PBEsol gives orthorhombic Al3Ga3P4As2 (space group Pmm2) (remark: doubtful) a static dielectric constant of 12.

PBEsol gives tetragonal ScGaSrS4 (space group P4/nbm) (in the unit cell of SrGaAlS4) a static dielectric constant of 11.

r²SCAN gives tetragonal K2TeBr4 (space group I4/mmm) a static dielectric constant of 7.

PBEsol predicts that rhombohedral Al3In2As4P (space group R3m) (remark: doubtful) has a static dielectric constant of 13.

PBEsol predicts that Ba2AlTaO6 (space group Fm-3m) (at 2 GPa) has a static dielectric constant of 22.

PBEsol predicts that tetragonal yttrium oxyfluoride has a static dielectric constant of 15.

PBEsol predicts that rhombohedral Mg2SrTeO6 (space group R-3) (under 2.5 GPa pressure) has a static dielectric constant of 12.

r²SCAN+D4 gives trigonal Ba2SeH2 (space group P-3m1) a static dielectric constant of 10.